Simulation summary

Formula & System & Theory & Change in the cation's energy on relaxing from the neutral's geometry [eV] & Change in the anion's energy on relaxing from the neutral's geometry [eV] \\
\hline
gaseous Nb(iPr)Cl4 & name: tetrachloro(isopropyl)niobium & ωB97M-V//ωB97X-D3(BJ) & -1.37 & -0.38 \\